Calculated properties

Q: What does r2SCAN+rVV10 give for 4H-SiC(000-1) (top C atoms each bonded to one H) after replacing 1.0 H/nm² with Br (A = 0.98 nm² per surface cell) (remark: from a provisional projection; on the hexagonally stacked one of this polytype's two terraces)?
A: The mean ICOHP of the intact back bonds to Si before the modification (surface C bonded to 1 Br of the added atoms) is -7.27 eV and the mean ICOHP of the intact back bonds to Si after the modification (surface C bonded to 1 Br of the added atoms) is -7.22 eV.

Q: What does DD-RSH-CAM give for vanadium at the Al position in ScAl7N8 (Cm, #8) (chemically ordered alloy, 2a site, 4 N neighbors, mean bond length 1.91 Å) (remark: less sure for a partly filled d or f shell; a charge may not be stable; this method missed its lab check)?
A: The transition level above valence band (-1/-2) is 5.96 eV and the transition level below conduction band (-1/-2) is 0.04 eV.

Q: What does r2SCAN meta-GGA give for Si on C's site near the interface of SiO2 on 4H-SiC(1-100) (2.1 Å into the 4H-SiC from interface 2, at a site bonded to 4 Si) (remark: one site in one model; shallow levels aren't counted; includes a wider rearrangement of the stack; its depth differs with its charge)?
A: The stable charge with the Fermi level at the VBM of 4H-SiC is 2 e and the stable charge with the Fermi level at the CBM of 4H-SiC is 0.00 e.

Task: estimate the ωB97X-D3(BJ) result for the gas-phase ligand exchange Mo(CH2CHCH2)Cp(CO)2 + Al(CH3)3 → Mo(CH3)Cp(CO)2 + Al(CH2CHCH2)(CH3)2.
Answer: Al-C distance (new bond in the second product) 2.00 Å, Al-C Mayer bond order (new bond in the second product) 1.48 and Hirshfeld charge on the Al in the second product 0.49 e

Task: estimate the rev-vdW-DF2 on r2SCAN+rVV10 geometries result for the reaction P=O + HCl → P(Cl)-OH of one molecule with one P=O bond in B/P co-doped amorphous silica (3 B and 2 P per 14 Si, Si28B6P4O75 supercell) (at one typical double bond, 1.45 Å long, between O bonded to 1 P in all and the attacked P, whose O ligands lie at 1.45, 1.57, 1.57 and 1.58 Å) (remark: not checked against measurements; the glass is a bond-switching model).
Answer: energy of the molecule beside the bond before it reacts (relative to the free gas and the empty glass) -0.50 eV

Task: estimate the RPBE//rev-vdW-DF2 result for the surface step Si2H6* → SiH3SiH2* + H* on the Ni termination of δ-Ni2Si(100) (cell axes b < a < c) covered beforehand with 2.9 CH2CHCH2 per nm² (lateral cell area: 1.05 nm²) (remark: the layer rearranges into a higher form than its reference, and a lower one may exist).
Answer: energy of the transition state relative to the gas-phase reactant -0.53 eV and energy of the transition state less that on the clean surface, both relative to the gas 1.50 eV

Task: estimate the r2SCAN meta-GGA result for an unsupported (001) film with a thickness of 4.1 nm, made of tantalum monoarsenide (TaAs) (I41md, #109) (thickness: 28 atomic layers, termination: asymmetric (Ta on top), temperature: 300 K, transport axis: in-plane <100> with the higher conductance) (remark: not checked against measurements; the relaxation wasn't fully converged; magnetic here, unlike the bulk, perhaps spuriously; its moments are unsure).
Answer: ballistic conductance per width (Fermi level shifted by -0.2 eV) 12.2 G₀/nm, ballistic conductance per width (Fermi level shifted by -0.1 eV) 9.83 G₀/nm, ballistic conductance per width (Fermi level shifted by +0.1 eV) 5.39 G₀/nm and ballistic conductance per width (Fermi level shifted by +0.2 eV) 5.78 G₀/nm

Task: estimate the HSE06 at r2SCAN's lattice result for Mg_{Ga}-Li_{i} in zinc-blende gallium monoarsenide (charge 0, C2v symmetry, local vibrational mode: the 2nd highest of 6).
Answer: harmonic wavenumber (64-site cell, one k-point) 380 cm-1

Task: estimate the RPBE//rev-vdW-DF2 result for the reaction CCHCHCHCHC* → CCHCHCHCC* + H* on Ir(111) precovered with 3.9 N per nm² (1.03 nm² cell) (remark: the layer rearranges into a higher form than its reference, and a lower one may exist).
Answer: activation barrier from the adsorbed reactant 1.32 eV

Task: estimate the result of a mean-field microkinetic model on r2SCAN+rVV10//rev-vdW-DF2 (worse than guessing on published processes) for thermal ALD of TiSi2 on Si/Ti-terminated C54-TiSi2(131) (axes a < b < c) from TiI4, then SiH2Cl2 (doses: 10 Pa for 2 s then 100 Pa for 10 s, with 5 s purges) (remark: this model missed its lab check; some by-products' volatility is assumed; saturation is unsure, as dense layers rebuild the surface; self-limited growth).
Answer: net Si growth per cycle (400 °C) 3.1 atoms/nm² and net Ti growth per cycle (400 °C) 1.5 atoms/nm²

Q: What does RPBE on rescaled r2SCAN geometries give for a freestanding NW (wire axis ∥ [10-10], D = 0.82 nm) of niobium disilicide (NbSi2) (P6222, #180) (30 atoms per unit cell, composition Nb10Si20) (remark: its moments gain little, and may vanish with more k-points)?
A: The density of states at the Fermi level is 0.824 states/(eV atom).

Q: What does HSE06 on r2SCAN geometries give for a Ga atom (bonded to 5 O; 2.54 Å from the defect) at interstitial H (charge +1; as a hydroxyl; nearest metals Ga at 2.4 Å, Ga at 2.5 Å, Ga at 2.6 Å, Ga at 2.8 Å and Ga at 3.1 Å) in amorphous In-Ga oxide (In:Ga = 1:5) (remark: such values missed their lab check; a learned potential made the glass; includes a lasting rearrangement of the glass)?
A: The quadrupole coupling C_Q of ⁷¹Ga is -14.3 MHz.